Calculated properties

B3LYP-D4/C-PCM gives the second transition state for Al–N bond cleavage in the AlN cluster model AlCl2(H2O)-NHAl(OH)2(H2O) by HF and H3O⁺ in aqueous solution (3 further explicit waters, etchant at 1 mol/L, its parts already together, a path on which the metal first binds the new group; at this point: Al-N breaks) an Al-N bond distance (bond to the leaving group) of 3.223 angstrom and an imaginary frequency magnitude of 72 cm⁻¹.